Calculated properties

NaCuHgSnSSe3 (space group P1) was studied in LDA (remark: doubtful: the gap is so narrow that the bands may be crossed or inverted), where its calculated band-gap energy equals 0.02 eV.

Within AM05, Rb2HfIBr5 (space group I4mm) is found to have a calculated band-gap energy of 2.68 eV.

GeSi₇ (space group I-42m, no. 121) (+1% biaxial strain in the (001) plane) was studied in HSE, where its calculated band-gap energy equals 0.98 eV.

Within HSE, CaAlGa₃O₇ (space group P1, no. 1) (+1% uniaxial strain along [010]) is found to have a calculated band-gap energy of 4.76 eV.